r2SCAN gives intermetallic Cs4PdPb4 (P42/n) a magnetic moment of 0.00 μB per atom.
r2SCAN gives BiV2O6 (C2/m) (remark: the magnetic order is undecided) a magnetic moment of 0.00 μB per atom.